DFT results

formula, symmetry, system, lab value, theory, remark, formation energy [eV per atom]
Sn6Ge8Si5C, #6, -, -, PBEsol, -, 0.20
WMoS2Se2, #6, -, -, PBE+D3(BJ), -, -0.79
HfMoAs4, Cm, -, -, r2SCAN, doubtful: it includes the strain energy of another functional's geometry, -0.52
HfTiMoN3, #6, -, -, rSCAN, doubtful: it includes the strain energy of another functional's geometry, -1.48
CoCuAl, I4mm, -, -, PBE, -, -0.21
Al4Sb3As, #215, -, -, PET-OMat-S (machine-learned potential), -, -0.21
MgZn5O6, #8, -, -, r2SCAN, doubtful: it includes the strain energy of another functional's geometry, -1.87
WC-type MoN, P-6m2, -, MoN (phase not stated): formation enthalpy = -17 kcal/mol, PW91, doubtful: it includes the strain energy of another functional's geometry, -0.37
Al5P3As2, #44, -, -, r2SCAN, -, -0.70
Y3BiCl12, #229, -, -, LDA, -, -2.13
Zr3Ga2, #127, -, -, MACE-MPA-0 (machine-learned potential), -, -0.55
BiVC2, P63mc, -, -, PET-OMat-S+D3(BJ) (machine-learned potential), -, 0.96
Pd3PtGe2Si2, #6, -, -, r2SCAN, doubtful: it includes the strain energy of another functional's geometry, -0.49
Zr3SeS5, -, 2D form, -, r2SCAN, doubtful: it includes the strain energy of another functional's geometry, -1.74
MgZn3S3Se, #8, -, -, TPSS, doubtful: it includes the strain energy of another functional's geometry, -0.91
Mn2NbVO7, #8, -, -, r²SCAN+rVV10, doubtful: it includes the strain energy of another functional's geometry, -2.52
Ni8GeSi3, #6, -, -, LDA, -, -0.58
ZrTaC2, #123, -, -, PBE, -, -0.79
Al3GaAs4, #215, -, -, PBEsol, -, -0.40
Fe9In2GeC3, #164, -, -, MACE-MPA-0 (machine-learned potential), -, 0.05
Ga6Al2In4As3Sb9, #8, -, -, PBEsol, -, -0.13
ZnCr2Se4, Fd-3m, -, -, RPBE, doubtful: it includes the strain energy of another functional's geometry, -0.56
SnSi11, Cm, -, -, r2SCAN, -, 0.06
GaAl3N4, #8, -, -, AM05, doubtful: it includes the strain energy of another functional's geometry, -1.28
Cu2ZnSnSTe3, P1, -, -, PET-OMat-S (machine-learned potential), -, -0.27
ZrPtSi, #62, -, -, PW91, doubtful: it includes the strain energy of another functional's geometry, -1.14
TaMo3S5Se3, #6, -, -, r²SCAN+rVV10, doubtful: it includes the strain energy of another functional's geometry, -0.97
Cd4Se2STe, #38, -, -, PBE, -, -0.56
Pb2Sb3AsO12, P312, -, -, PBEsol, -, -1.42
AlIn5N2As3Sb, #1, -, -, r2SCAN, -, -0.19
MoGe2, Pnma, -, -, LDA, doubtful: it includes the strain energy of another functional's geometry, -0.19
Sc4ZrTi2O12, #148, -, -, PBE, -, -3.31